{"compound": "Mg2Y3In", "space_group": "No. 164", "system": "(10-10) face, 9.1 Å thick film", "method": "rev-vdW-DF2", "remark": "doubtful: it includes the strain energy of another functional's geometry", "surface energy [J/m2]": 1.2}
{"compound": "CaSn4Se6", "space_group": "No. 35", "system": "(100) face, 8.7 Å thick film", "method": "PBEsol+D3", "remark": "doubtful: it includes the strain energy of another functional's geometry", "surface energy [J/m2]": 0.5}
{"compound": "Au6Ag2In", "space_group": "No. 12", "system": "(010) face, 8.3 Å thick film", "method": "r2SCAN", "surface energy [J/m2]": 1.0}
{"compound": "plutonium", "space_group": "No. 70", "system": "(010) face, 9.7 Å thick film", "method": "PBEsol+SOC", "surface energy [J/m2]": 2.2}
{"compound": "TaIrO4", "space_group": "C2/m", "system": "(100) surface, 11.9 Å film", "method": "PBEsol", "surface energy [J/m2]": 1.5}
{"compound": "MgIr2In", "space_group": "No. 225", "system": "(110) face, 4.5 Å thick film", "method": "MACE-MPA-0 (machine-learned potential)", "surface energy [J/m2]": 1.5}
{"compound": "ScNb2O6", "space_group": "No. 14", "system": "(001) face, 11.3 Å thick film", "method": "SevenNet-l3i5 (machine-learned potential)", "surface energy [J/m2]": 0.8}
{"compound": "WNi2", "space_group": "No. 191", "system": "(10-10) face, 7.0 Å thick film", "method": "MEAM (force field)", "surface energy [J/m2]": 4.3}